Relaxed structures from a DFT study of the As vacancy at the Ga core of the Lomer edge dislocation in GaAs (F-43m)

They can include metastable forms and reference structures, such as a clean host or a free molecule. Learned potentials proposed many of the starting structures, and made any amorphous part.

The defect in the dipole's cell (As279Ga280, charge +1), relaxed in r2SCAN:
559
Lattice="19.9079 -20.1493 -2.0116 19.9108 20.1493 1.9971 0 0 16.0337" pbc="T T T"
Ga 19.861 -18.035 -0.007
As 18.034 -16.502 -0.008
As 21.96 -16.516 -0.009
Ga 24.4 -12.258 -0.011
Ga 20.441 -12.239 -0.008
Ga 16.542 -12.135 -0.006
Ga 12.631 -11.974 -0.005
As 26.519 -10.894 -0.01
As 18.529 -10.751 -0.007
As 22.44 -10.788 -0.01
As 10.616 -10.668 -0.005
As 14.635 -10.671 -0.006
Ga 8.636 -6.674 -0.005
Ga 12.596 -6.664 -0.006
Ga 16.498 -6.56 -0.006
Ga 20.372 -6.476 -0.009
Ga 24.38 -6.471 -0.01
Ga 28.469 -6.38 -0.011
Ga 32.577 -6.378 -0.012
As 10.611 -5.35 -0.005
As 6.728 -5.224 -0.008
As 14.503 -5.217 -0.004
As 18.359 -5.038 -0.008
As 22.322 -5.029 -0.009
As 26.358 -4.977 -0.011
As 34.686 -4.98 -0.014
As 30.522 -4.856 -0.012
Ga 9.395 -1.217 0.01
Ga 11.838 -1.224 0.001
Ga 5.527 -0.857 0.03
Ga 1.435 -0.834 -0.034
Ga 15.7 -0.829 -0.01
Ga 19.704 -0.746 -0.008
Ga 23.734 -0.701 -0.009
Ga 37.286 -0.715 -0.017
Ga 27.818 -0.622 -0.011
Ga 33.215 -0.626 -0.013
Ga 6.481 4.9 0.486
As 24.387 -13.766 1.944
As 19.516 -19.421 2.008
Ga 18.293 -15.091 2.001
Ga 22.279 -15.123 2.024
As 20.335 -13.671 1.991
As 16.477 -13.514 1.998
Ga 18.53 -9.357 1.998
Ga 22.454 -9.36 2
Ga 26.505 -9.397 1.984
Ga 30.535 -9.387 2
Ga 10.617 -9.327 2
Ga 14.624 -9.325 1.999
As 8.607 -8.012 2.001
As 12.621 -8.006 1.999
As 16.577 -7.928 1.998
As 20.47 -7.897 1.999
As 24.468 -7.931 1.994
As 28.513 -7.876 1.994
Ga 10.613 -4.021 2
Ga 6.851 -3.879 2.001
Ga 14.389 -3.857 2
Ga 18.169 -3.628 1.997
Ga 22.136 -3.6 1.996
Ga 26.222 -3.523 1.994
Ga 34.81 -3.529 1.993
Ga 30.516 -3.365 1.994
As 8.782 -2.503 2
As 12.437 -2.506 2.001
As 5.1 -2.254 2.003
As 16.12 -2.216 1.998
As 20.056 -2.151 1.997
As 24.063 -2.12 1.996
As 36.968 -2.13 1.991
As 28.222 -2.024 1.994
As 32.814 -2.027 1.992
Ga 3.379 1.692 2.003
Ga 8.593 1.701 2.001
Ga 13.149 1.887 1.999
Ga 17.209 2.094 1.997
Ga 21.204 2.143 1.996
Ga 25.133 2.205 1.996
Ga 35.893 2.2 1.99
Ga 28.789 2.683 1.994
Ga 32.25 2.682 1.992
As 10.74 3.128 1.999
As 15.036 3.479 1.999
As 19.116 3.587 1.997
As 23.075 3.638 1.996
As 26.769 3.935 1.994
As 34.269 3.938 1.992
As 30.521 4.281 1.993
Ga 12.648 7.728 1.999
Ga 8.667 7.761 2.001
Ga 16.721 7.867 1.998
Ga 20.71 7.901 1.996
Ga 24.602 8.009 1.994
Ga 28.514 8.173 1.993
As 10.653 9.279 2
As 14.643 9.267 1.998
As 18.696 9.338 1.997
As 22.616 9.399 1.994
As 26.507 9.474 1.994
Ga 24.645 13.582 1.993
Ga 16.751 13.668 1.996
Ga 20.765 13.664 1.994
As 18.808 15.105 1.992
As 22.78 15.102 1.989
Ga 6.479 4.902 3.526
Ga 19.937 -18.006 4.004
As 22.037 -16.568 3.999
As 18.068 -16.509 4
Ga 24.46 -12.312 3.974
Ga 20.444 -12.248 3.998
Ga 16.545 -12.136 4.002
Ga 12.632 -11.974 4.004
As 26.519 -10.89 3.988
As 18.535 -10.753 4
As 22.471 -10.833 3.984
As 10.617 -10.668 4.005
As 14.637 -10.671 4.003
Ga 8.636 -6.674 4.008
Ga 12.596 -6.664 4.005
Ga 16.499 -6.56 4.003
Ga 20.371 -6.478 4.004
Ga 24.381 -6.473 3.999
Ga 28.466 -6.382 3.999
Ga 32.577 -6.38 4.001
As 10.611 -5.35 4.005
As 6.728 -5.224 4.01
As 14.504 -5.218 4.003
As 18.359 -5.039 4.003
As 22.322 -5.031 4.001
As 26.358 -4.978 3.999
As 34.686 -4.98 4
As 30.521 -4.858 3.999
Ga 9.395 -1.217 3.99
Ga 11.839 -1.224 4
Ga 5.527 -0.856 3.975
Ga 1.435 -0.833 4.04
Ga 15.701 -0.829 4.006
Ga 19.704 -0.747 4.002
Ga 23.734 -0.701 4
Ga 37.286 -0.715 3.998
Ga 27.818 -0.622 3.999
Ga 33.215 -0.625 3.998
As 13.507 0.524 4.012
As 7.719 0.583 3.998
As 17.57 0.694 4.003
As 21.595 0.744 4.001
As 25.625 0.817 4
As 35.409 0.816 3.997
As 29.278 1.345 3.998
As 31.763 1.345 3.997
Ga 10.638 4.662 4.024
Ga 14.852 4.915 4.007
Ga 18.897 5.009 4.002
Ga 22.858 5.054 4.001
Ga 26.684 5.308 3.999
Ga 34.372 5.309 3.997
Ga 30.528 5.58 3.998
As 8.621 6.234 3.971
As 12.674 6.218 4.001
As 16.81 6.416 4.003
As 20.822 6.48 4.001
As 24.67 6.634 3.999
As 28.519 6.841 3.998
As 32.537 6.842 3.997
Ga 14.642 10.753 4.005
Ga 18.688 10.78 4.003
Ga 22.614 10.789 4
Ga 26.518 10.817 3.999
As 16.675 12.214 4.003
As 20.671 12.247 4.001
As 24.566 12.218 3.999
As 12.636 12.279 4.007
Ga 18.972 16.521 4.002
Ga 22.948 16.493 4.001
As 21.049 17.957 4.001
As 3.578 0.58 4.104
As 6.249 3.525 5.792
As 19.55 -19.403 6.007
Ga 18.288 -15.091 6.006
Ga 22.255 -15.14 6.005
As 20.327 -13.672 6.002
As 24.348 -13.747 5.988
As 16.474 -13.514 6.007
Ga 18.532 -9.36 6.006
Ga 22.466 -9.386 5.996
Ga 26.502 -9.403 5.999
Ga 10.618 -9.326 6.01
Ga 14.626 -9.325 6.008
As 8.608 -8.011 6.013
As 12.622 -8.005 6.009
As 16.58 -7.93 6.007
As 20.481 -7.911 6.002
As 24.468 -7.938 6.001
As 28.511 -7.884 6.001
Ga 10.608 -4.006 6.001
Ga 6.848 -3.853 6.006
Ga 14.387 -3.855 6.005
Ga 18.169 -3.63 6.008
Ga 22.136 -3.601 6.005
Ga 26.222 -3.524 6.004
Ga 34.815 -3.527 6.004
Ga 30.517 -3.366 6.003
As 8.782 -2.476 6.005
As 12.439 -2.498 6.006
As 5.121 -2.205 6.015
As 16.119 -2.216 6.01
As 20.056 -2.151 6.006
As 24.062 -2.12 6.005
As 36.975 -2.127 6.005
As 28.222 -2.025 6.003
As 32.817 -2.027 6.003
Ga 13.069 1.915 6.008
Ga 8.177 1.97 6.007
Ga 4.079 2.144 6.003
Ga 17.193 2.098 6.006
Ga 21.2 2.145 6.005
Ga 25.132 2.206 6.004
Ga 35.916 2.206 5.999
Ga 28.792 2.684 6.003
Ga 32.258 2.683 6
As 10.625 3.114 6.005
As 15.007 3.471 6.008
As 19.107 3.586 6.006
As 23.073 3.639 6.005
As 26.771 3.935 6.003
As 34.279 3.936 6.001
As 30.526 4.28 6.001
Ga 8.604 7.715 5.999
Ga 12.639 7.721 6.01
Ga 16.716 7.867 6.008
Ga 20.708 7.901 6.006
Ga 24.601 8.01 6.004
Ga 28.514 8.174 6.003
As 10.621 9.242 6.004
As 14.634 9.263 6.008
As 18.693 9.337 6.008
As 22.615 9.399 6.005
As 26.507 9.474 6.004
Ga 24.645 13.582 6.005
Ga 16.751 13.668 6.01
Ga 20.765 13.664 6.009
As 18.808 15.104 6.012
As 22.78 15.102 6.012
Ga 6.4 4.902 7.928
Ga 19.949 -17.997 8.01
As 22.047 -16.566 8.008
As 18.071 -16.509 8.009
Ga 20.44 -12.251 8.009
Ga 24.442 -12.299 8.007
Ga 16.543 -12.136 8.012
Ga 12.631 -11.974 8.013
As 26.513 -10.894 8.007
As 18.533 -10.753 8.011
As 22.461 -10.827 8.007
As 10.617 -10.667 8.014
As 14.636 -10.67 8.013
Ga 8.636 -6.664 8.013
Ga 12.592 -6.657 8.01
Ga 16.498 -6.56 8.01
Ga 20.378 -6.488 8.009
Ga 24.381 -6.478 8.007
Ga 28.466 -6.387 8.006
Ga 32.576 -6.385 8.006
As 10.609 -5.337 8.01
As 6.732 -5.208 8.015
As 14.504 -5.215 8.011
As 18.364 -5.044 8.01
As 22.323 -5.034 8.008
As 26.357 -4.982 8.007
As 34.687 -4.982 8.007
As 30.521 -4.861 8.006
Ga 9.404 -1.201 8.01
Ga 11.839 -1.223 8.012
Ga 5.56 -0.801 8.015
Ga 15.689 -0.82 8.011
Ga 1.541 -0.731 8.018
Ga 19.701 -0.744 8.01
Ga 23.733 -0.7 8.008
Ga 37.315 -0.701 8.004
Ga 27.819 -0.621 8.007
Ga 33.227 -0.621 8.005
As 13.492 0.536 8.012
As 7.747 0.564 8.002
As 3.689 0.717 8.004
As 17.564 0.696 8.01
As 21.592 0.745 8.009
As 25.625 0.817 8.008
As 35.426 0.819 8.003
As 29.282 1.344 8.006
As 31.769 1.346 8.005
Ga 10.621 4.639 8.012
Ga 14.838 4.913 8.012
Ga 18.891 5.009 8.01
Ga 22.856 5.054 8.009
Ga 26.683 5.308 8.007
Ga 34.371 5.309 8.005
Ga 30.527 5.58 8.006
As 8.581 6.205 7.997
As 12.656 6.212 8.011
As 16.801 6.413 8.011
As 20.819 6.478 8.01
As 24.668 6.633 8.008
As 28.518 6.84 8.007
As 32.536 6.842 8.005
Ga 10.615 10.739 8.014
Ga 14.638 10.751 8.014
Ga 18.687 10.779 8.013
Ga 22.615 10.79 8.01
Ga 26.519 10.818 8.009
As 16.673 12.213 8.015
As 20.671 12.247 8.014
As 24.567 12.22 8.011
As 12.627 12.268 8.014
Ga 18.979 16.525 8.023
Ga 22.978 16.52 8.01
As 21.06 17.959 8.048
As 19.549 -19.404 10.012
Ga 18.289 -15.092 10.013
Ga 22.255 -15.14 10.013
As 20.327 -13.673 10.015
As 24.348 -13.747 10.026
As 16.474 -13.515 10.016
Ga 18.531 -9.359 10.015
Ga 22.465 -9.386 10.019
Ga 26.502 -9.404 10.014
Ga 10.617 -9.323 10.017
Ga 14.622 -9.321 10.016
As 8.609 -8.005 10.018
As 12.619 -7.998 10.016
As 16.578 -7.928 10.015
As 20.481 -7.912 10.016
As 24.467 -7.938 10.013
As 28.511 -7.884 10.011
Ga 10.609 -4.005 10.017
Ga 14.387 -3.855 10.016
Ga 6.85 -3.843 10.018
Ga 18.167 -3.627 10.011
Ga 22.136 -3.6 10.011
Ga 26.222 -3.523 10.009
Ga 34.823 -3.523 10.007
Ga 30.519 -3.365 10.009
As 8.788 -2.475 10.017
As 12.441 -2.499 10.017
As 5.121 -2.196 10.019
As 16.117 -2.212 10.013
As 20.055 -2.15 10.013
As 24.062 -2.12 10.011
As 36.987 -2.119 10.007
As 28.223 -2.025 10.01
As 32.823 -2.025 10.008
Ga 8.181 1.936 10.018
Ga 13.058 1.917 10.015
Ga 4.07 2.112 10.02
Ga 17.188 2.099 10.013
Ga 21.198 2.145 10.013
Ga 25.132 2.206 10.012
Ga 35.922 2.208 10.007
Ga 28.794 2.683 10.01
Ga 32.26 2.683 10.009
As 10.619 3.112 10.017
As 6.243 3.49 10.019
As 15 3.47 10.015
As 19.104 3.585 10.014
As 23.072 3.638 10.013
As 26.772 3.934 10.011
As 34.282 3.935 10.009
As 30.527 4.28 10.01
Ga 8.591 7.701 10.018
Ga 12.633 7.715 10.016
Ga 16.713 7.865 10.016
Ga 20.707 7.9 10.014
Ga 24.601 8.009 10.012
Ga 28.514 8.174 10.011
As 10.611 9.23 10.017
As 14.629 9.259 10.016
As 18.691 9.335 10.016
As 22.615 9.398 10.013
As 26.507 9.474 10.013
Ga 24.652 13.592 10.013
Ga 16.754 13.67 10.02
Ga 20.775 13.672 10.015
As 18.814 15.108 10.026
As 22.79 15.113 10.017
Ga 19.938 -18.006 12.015
As 22.038 -16.568 12.018
As 18.068 -16.51 12.018
Ga 24.46 -12.313 12.041
Ga 20.444 -12.247 12.019
Ga 16.544 -12.135 12.018
Ga 12.632 -11.974 12.019
As 26.519 -10.891 12.025
As 18.534 -10.753 12.019
As 22.472 -10.834 12.03
As 10.617 -10.667 12.019
As 14.637 -10.67 12.018
Ga 8.635 -6.664 12.022
Ga 12.591 -6.656 12.022
Ga 16.496 -6.558 12.019
Ga 20.37 -6.477 12.013
Ga 24.381 -6.473 12.015
Ga 28.467 -6.382 12.013
Ga 32.579 -6.379 12.008
As 10.607 -5.336 12.024
As 6.731 -5.208 12.021
As 14.502 -5.214 12.021
As 18.358 -5.038 12.015
As 22.322 -5.031 12.016
As 26.358 -4.978 12.014
As 34.689 -4.979 12.009
As 30.522 -4.858 12.012
Ga 9.404 -1.201 12.023
Ga 11.839 -1.223 12.022
Ga 5.56 -0.801 12.023
Ga 15.69 -0.82 12.017
Ga 1.541 -0.731 12.022
Ga 19.7 -0.745 12.017
Ga 23.733 -0.701 12.016
Ga 37.315 -0.701 12.01
Ga 27.819 -0.622 12.014
Ga 33.227 -0.622 12.012
As 13.493 0.536 12.018
As 7.746 0.564 12.034
As 3.689 0.716 12.036
As 17.564 0.696 12.017
As 21.592 0.744 12.016
As 25.625 0.817 12.016
As 35.426 0.819 12.01
As 29.282 1.343 12.014
As 31.769 1.346 12.013
Ga 10.621 4.639 12.021
Ga 14.838 4.912 12.018
Ga 18.891 5.008 12.018
Ga 22.855 5.053 12.017
Ga 26.683 5.307 12.015
Ga 34.371 5.309 12.012
Ga 30.528 5.579 12.014
As 8.581 6.205 12.039
As 12.656 6.212 12.021
As 16.801 6.412 12.019
As 20.819 6.477 12.018
As 24.668 6.632 12.016
As 28.518 6.839 12.015
As 32.536 6.841 12.013
Ga 10.615 10.738 12.021
Ga 14.637 10.749 12.019
Ga 18.69 10.781 12.018
Ga 22.618 10.792 12.016
Ga 26.521 10.821 12.016
As 16.673 12.209 12.019
As 20.675 12.249 12.018
As 24.571 12.222 12.016
As 12.627 12.267 12.02
Ga 22.985 16.531 12.017
Ga 19.008 16.556 12.018
As 21.098 18.009 12.017
Ga 6.399 4.901 12.111
As 19.516 -19.422 14.011
Ga 18.292 -15.09 14.017
Ga 22.28 -15.121 13.992
As 20.335 -13.671 14.025
As 16.476 -13.514 14.023
Ga 18.53 -9.356 14.022
Ga 22.454 -9.36 14.015
Ga 26.505 -9.397 14.029
Ga 30.535 -9.388 14.011
Ga 10.617 -9.327 14.024
Ga 14.624 -9.324 14.022
As 8.608 -8.011 14.023
As 12.621 -8.005 14.023
As 16.577 -7.928 14.023
As 20.47 -7.897 14.018
As 24.468 -7.931 14.019
As 28.513 -7.876 14.018
Ga 10.608 -4.005 14.033
Ga 6.848 -3.853 14.029
Ga 14.386 -3.855 14.027
Ga 18.168 -3.628 14.02
Ga 22.136 -3.599 14.02
Ga 26.222 -3.523 14.018
Ga 34.814 -3.527 14.014
Ga 30.518 -3.364 14.016
As 8.782 -2.476 14.028
As 12.438 -2.498 14.028
As 5.12 -2.205 14.023
As 16.118 -2.215 14.019
As 20.055 -2.15 14.021
As 24.062 -2.12 14.02
As 36.975 -2.127 14.01
As 28.222 -2.024 14.018
As 32.817 -2.026 14.015
Ga 13.069 1.915 14.022
Ga 8.177 1.97 14.029
Ga 4.081 2.144 14.035
Ga 17.193 2.097 14.021
Ga 21.199 2.144 14.021
Ga 25.132 2.205 14.021
Ga 35.916 2.206 14.015
Ga 28.792 2.683 14.017
Ga 32.258 2.682 14.018
As 10.625 3.114 14.029
As 15.006 3.471 14.023
As 19.107 3.585 14.022
As 23.073 3.638 14.021
As 26.771 3.934 14.019
As 34.279 3.935 14.017
As 30.526 4.279 14.018
Ga 8.603 7.714 14.037
Ga 12.638 7.72 14.022
Ga 16.717 7.866 14.021
Ga 20.709 7.9 14.021
Ga 24.602 8.009 14.019
Ga 28.515 8.174 14.018
As 10.621 9.241 14.031
As 14.634 9.262 14.024
As 18.694 9.336 14.022
As 22.616 9.398 14.019
As 26.508 9.474 14.018
Ga 24.652 13.591 14.019
Ga 16.755 13.671 14.018
Ga 20.775 13.672 14.02
As 18.815 15.108 14.01
As 22.79 15.113 14.017
As 24.39 -13.767 14.07
As 6.25 3.525 14.247
As 3.577 0.58 15.935
As 13.505 0.524 16.019
As 7.718 0.583 16.038
As 17.569 0.694 16.025
As 21.595 0.743 16.025
As 25.625 0.817 16.025
As 35.409 0.815 16.017
As 29.278 1.345 16.023
As 31.763 1.345 16.021
Ga 10.637 4.662 16.009
Ga 14.851 4.914 16.023
Ga 18.897 5.008 16.025
Ga 22.858 5.054 16.025
Ga 26.684 5.308 16.023
Ga 34.372 5.309 16.02
Ga 30.528 5.58 16.022
As 12.674 6.218 16.031
As 16.81 6.415 16.027
As 20.822 6.479 16.025
As 24.67 6.633 16.023
As 28.519 6.84 16.023
As 32.537 6.842 16.021
Ga 14.642 10.754 16.026
Ga 18.689 10.78 16.025
Ga 22.616 10.79 16.023
Ga 26.519 10.818 16.023
As 16.677 12.214 16.024
As 20.672 12.247 16.022
As 24.568 12.22 16.021
As 12.637 12.279 16.025
Ga 18.979 16.525 16.014
Ga 22.978 16.52 16.024
As 21.059 17.959 15.986
As 8.621 6.234 16.065
